| formula | case | method | remark | work function of the uncoated surface [eV] |
|---|---|---|---|---|
| adsorbate-free Cu(111) surface | ordered monolayer of the thiol C6H6S (R-SH → RS* + ½ H2, R = phenyl), 5.21 molecules per nm², 2 per cell | optB88-vdW on rev-vdW-DF2 geometries | not checked against measurements; noisy by about 0.05 eV | 5.08 |